Calculated properties

When Cs₁₃Fe₂O₅ [#3] is calculated with DFT-r2SCAN, the V/N is 61.3 Å3/atom. We ran DFT-r2SCAN on K2PbO3 [Cmc21] and found that its high-frequency dielectric constant ε_∞ (r2SCAN) is 3.43.